First-principles data

## TaScB₂ in Pmn2₁, -0.75% (010) biaxial strain
PBEsol results
volume: 12 Å³ per atom

## WLi₈O₆ in R-3
PBEsol results
volume: 8 Å³ per atom

## ordered CdS₀.₅Se₀.₂₅Te₀.₂₅ in P3m1
PBEsol results
volume: 28 Å³ per atom

## ordered In₀.₇₅Al₀.₂₅P₀.₅As₀.₅ in Cm
PET-OMat-S (machine-learned potential) results
volume: 26 Å³ per atom